Computed values

According to PBEsol+DMFT, ZrMn6AlIn5 (P-6m2) has a largest lasting moment of a d shell in the paramagnet of 3.341 μB and a largest instantaneous moment of a d shell of 3.541 μB.

According to HSEsol, Na2CdSiS4 (I-42m) has a hole mass (harmonic mean over directions) of 0.990 m_e.

At the WC level, Ca substituting for Sr in SrMgPt2Zn (I-4m2) (1 in 5) shows a density of states within about 0.4 eV of the Fermi level of 0.342 states/eV per atom.

At the DFT-PBEsol level, zinc substituting for gallium (site 1 of 3) in Sr2Au3Ga4Sb (C222) (1 in every 12 substituted) shows a substitution energy of 0.3 eV.

According to DD-r2SCANH, vanadium substituting for hafnium in HfSnPt2Se8 (P2/m) (1 in every 4 substituted) (remark: doubtful) has a net spin moment of the cell of 1 μB.

At the hybrid DFT (HSE06) level, a (11-20) slab of Ag3Cu (P-6m2) (4.2 Å thick film) shows a density of states within about 0.2 eV of the Fermi level of 0.238 states/eV per atom.

At the PET-OMat-S (machine-learned potential) level, Sc4GaC2Bi (P-6m2) shows a lowest optical phonon at the zone centre (negative if imaginary) of 55.12 cm⁻¹.

According to r2SCAN+SOC, MgZr3N (Pm-3m) has a density of states within about 0.4 eV of the Fermi level of 0.514 states/eV per atom.

In the lab, undoped YNbO4 (C2/c) shows an optical gap of 4.3 eV (luminescence excitation spectrum). At the B3LYP level, tellurium substituting for niobium in tetragonal yttrium orthoniobate (dopant: Te, 25%) (remark: doubtful: a reported test of magnetic order or of stability may not show what is said of it) shows a calculated widest gap near the Fermi level of 2.144 eV and a calculated gap between filled and empty levels of 1.742 eV.

According to MACE-MPA-0 (machine-learned potential), a (101) slab of ZrTa2Si2 (P4/mbm) (9.3 Å thick film) has a surface energy of 2.4 J/m².

At the EAM (force field) level, Ti6Co2NiPd3 (Cmmm) (remark: doubtful: the cell and its end members may not have kept one structure) shows an energy of mixing from Ti2CoPd and Ti2NiPd in the P4/mmm structure of 0.441 meV/atom.

At the r2SCAN+D3(BJ)-ATM level, a neutral arsenic vacancy defect in SrAsH (P2_1/m) (relative to the pure elements, supercell of 48 atoms) (remark: doubtful) shows a formation energy of 2.2 eV.

At the DFT (r2SCAN) level, Y2Ni2AlGa3 (Cm) shows a density of 6.381 g/cm³, a mean distance to the nearest neighbour of 2.550 Å, a lattice constant a of 10.24 Å, a lattice constant b of 4.040 Å, a lattice constant c of 6.683 Å and a β of the conventional cell of 90.54 °.

According to r2SCAN+D3(BJ), vanadium substituting for zirconium in ZrBr2I2 (P-1) (1 in every 6 substituted) has a lattice constant a of 6.974 Å, a lattice constant b of 7.661 Å, a lattice constant c of 7.660 Å, a mean distance from the doped site to its 2 nearest neighbours of 2.323 Å and a change in volume per atom of -1.640 %.

At the PET-OMat-S (machine-learned potential) level, Ag2HgSiSeTe3 (Cm) shows a shear modulus (Hill average) of 10.02 GPa, a Young's modulus (Hill average) of 27.27 GPa, a Poisson's ratio (Hill average) of 0.361, a longitudinal speed of sound in a polycrystal of 2.752 km/s, a transverse speed of sound in a polycrystal of 1.284 km/s and an elastic Debye temperature of 137.1 K.

At the BEEF-vdW level, a (110) film of NbRh2Al (approx. thickness 8 Å, Cd instead of the outermost Al) shows a work function of 4.6 eV.